Within ωB97M-V/SMD//B3LYP-D4 with no outer waters, aqueous [Ca(SO4)(OH)(H2O)5]⁻ (distorted pentagonal bipyramidal, singlet, ligand bound by 1 sulfuryl O; ligand, in any protonation state: sulfate) is found to have a Wiberg bond order from Ca to the ligand's sulfuryl O of 0.08, a lowest Wiberg bond order from Ca to water of 0.04, a highest Wiberg bond order from Ca to water of 0.07 and a Wiberg bond order from Ca to hydroxide of 0.05.